intermetallic NbRhPtZn (space group I-4m2), neutral Rh antisite on the Zn site (RhZn), 32-atom cell
functional: r²SCAN
density of states within about 0.4 eV of the Fermi energy: 0.422 states/eV per atom

intermetallic Y3Cu7Zn2 (space group C2/m), Ta-on-Y substitution (TaY) (16-fold site), 1 in 9
functional: GGA-PBEsol
density of states within about 0.4 eV of the Fermi energy: 0.631 states/eV per atom

MnRhCoSi (space group F-43m), (110) surface, 6.1 Å film
functional: HSE
density of states within about 0.2 eV of the Fermi energy: 0.296 states/eV per atom
spin polarization P close to the Fermi level: 25.34 %
maximum spin magnetic moment on a single atom: 4.214 μB

Sr2NiH5 (space group I4mm), neutral Sr interstitial, 32-atom cell
functional: HSE
remark: doubtful
total spin moment per cell: 3.911 μB

ZnInNO (space group Pmc21)
functional: HSE
theoretical band gap E_g: 1.09 eV

calcium hafnium tin nitride Ca3Hf2SnN6 (space group C2/m)
functional: GGA-PBEsol
B_0: 170 GPa

WVS2Se2 (space group P3m1), neutral missing Se atom (Va_{Se}) (site 2 of 4), 36-atom cell
functional: r²SCAN
density of states within about 0.4 eV of the Fermi energy: 0.190 states/eV per atom
spin polarization P close to the Fermi level: -33.75 %
total spin moment per cell: 5.859 μB
maximum spin magnetic moment on a single atom: 1.002 μB

SrCrMn2F8 (space group Cmmm)
functional: HISS
remark: not the ground state
net spin moment: 1.17 μB/atom

vanadium chromium iridium silicide VCrIrSi (space group F-43m)
functional: GGA-PBEsol
density of states within about 0.4 eV of the Fermi energy: 0.538 states/eV per atom
G_H: 91.25 GPa
Young's modulus (Voigt–Reuss–Hill average): 246.7 GPa
elastic tensor component C11: 419.4 GPa
elastic tensor component C12: 205.7 GPa
elastic tensor component C44: 82.09 GPa

tantalum vanadium germanide TaV2Ge6 (space group C222), Mo-on-vanadium substitution (Mo_{V}), 1 in 8
functional: HSE
density of states within about 0.4 eV of the Fermi energy: 0.312 states/eV per atom

Ga8Te3SeS4 (space group P1), neutral Se-on-Te antisite (site 1 of 3), 32-atom cell, from the pure elements
functional: GAM
remark: doubtful: it includes the strain energy of another functional's geometry
formation enthalpy: -0.69 eV

In7AsSb6 (space group R3m), neutral missing Sb atom (VSb) (site 4 of 6), 42-atom cell
functional: r2SCAN+D3(BJ)
density of states within about 0.4 eV of the Fermi energy: 0.125 states/eV per atom

Cd2GeSe4 (space group I-4)
functional: DD-r2SCANH
theoretical maximum bandgap in the neighbourhood of the Fermi energy: 2.212 eV
theoretical highest occupied to lowest unoccupied eigenvalue gap: 2.212 eV

intermetallic Ta5VNi2 (space group P-4m2)
functional: PET-OMat-S (machine-learned potential)
G_H: 85.68 GPa
Young's modulus (Voigt–Reuss–Hill average): 223.7 GPa
frequency of the highest optical mode at Γ in the computed cell: 299.6 cm⁻¹
energy of mixing ΔE_mix (reference states: Ta3Ni and V3Ni, both in space group Pm-3n): 18.72 meV atom⁻¹
Hill-averaged Poisson ratio: 0.305
polycrystalline longitudinal sound velocity: 4.665 km/s

β-aluminium titanate, Ni-on-Al substitution (NiAl), 12.5% Ni
functional: DD-RSH-CAM
remark: doubtful: the result may owe much to the strain of another method's geometry
theoretical maximum bandgap in the neighbourhood of the Fermi energy: 3.443 eV
theoretical highest occupied to lowest unoccupied eigenvalue gap: 2.498 eV
maximum spin magnetic moment on a single atom: 1.495 μB

intermetallic Zr5Ga3(101) slab (space group I4/mcm), 4.8 Å film
functional: r²SCAN
γ_surf: 1.68 J m⁻²

PoBiBr (space group P3m1), 2D sheet, 1 layer
functional: HSE06+D3(BJ)
remark: doubtful: it includes the strain energy of another functional's geometry
enthalpy of formation: -0.38 eV/atom

gold indium telluride AuInTe2 (space group Pccm), 2D sheet, 2 layers
functional: HSE06+D3
mean nearest-neighbour distance: 2.640 Å
thickness between the outermost atoms: 8.440 Å
average layer spacing d_avg: 5.261 Å

PtNi4 (space group I4/m), neutral H interstitial, 30-atom cell, Ni-rich
functional: vdW-DF-C09
remark: doubtful: it includes the strain energy of another functional's geometry
formation enthalpy: -0.04 eV

C2S (Ca2SiO4) (space group C2/c), (001) slab, 14.9 Å film
functional: HSE
γ_surf: 0.71 J m⁻²

ordered Hg0.4Zn0.6Te(010) slab (space group Cm), 8.8 Å film
functional: HSE
theoretical band gap E_g: 1.95 eV

Ba3Zn2Ge4, (110) film, about 8 Å thick (on the ordered crystal's own axes)
functional: GGA-PBEsol
unit-cell parameter a: 6.528 Å
lattice parameter b: 8.940 Å
mean nearest-neighbour distance: 2.697 Å
thickness between the outermost atoms: 6.810 Å

ordered BaIn3.5Al0.5 (space group P-4m2), neutral missing Ba atom (VBa), 30-atom cell, from the pure elements
functional: r2SCAN+SOC
remark: doubtful: it includes the strain energy of another functional's geometry
formation enthalpy: 3.07 eV

γ-Ni31Si12, neutral missing Si atom (VSi) (site 5 of 5), 43-atom cell
functional: LAK
density of states within about 0.4 eV of the Fermi energy: 0.726 states/eV per atom

nickel disulfide (NiS2) (space group P21/c), 2D sheet, 1 layer
functional: HISS
theoretical band gap E_g: 3.17 eV
measured: bulk NiS2 (pyrite, Pa-3): band gap = 0.3 eV

zirconium titanium silicide Zr2Ti3Si4 (space group P21/c), (010) slab, 10.2 Å film
functional: TM
vacuum work function: 3.30 eV

Hf2Ir2Co2InGa (space group P-4m2), neutral Ir vacancy, 32-atom cell
functional: GGA-PBEsol
remark: doubtful: the result may have an error that comes from the set-up or the analysis
mean radial shift ⟨Δr⟩ of the defect's first neighbours (negative if inward): -0.039 Å

Sn2Si5CGe6 (space group P1), neutral Cu interstitial, 28-atom cell, from the pure elements
functional: r²SCAN
formation enthalpy: 0.21 eV

lutetium scandium oxide Lu3ScO6 (space group R-3), Cd-on-Sc substitution (CdSc) (site 1 of 2), 1 in 4
functional: MACE-MPA-0 (machine-learned potential)
energy of substitution: 7.49 eV

Ba3MnN3 (space group P63/m), (0001) surface, 13.6 Å film
functional: BLYP
net spin moment: 0.12 μB/atom

TaFe2Pt (space group I-4m2), (100) surface, 5.6 Å film
functional: HSE
net spin moment: 1.31 μB/atom

intermetallic Sr3Pt7Au2 (space group C2/m), neutral Pt antisite on the Au site (PtAu), 36-atom cell
functional: HISS
density of states within about 0.4 eV of the Fermi energy: 0.403 states/eV per atom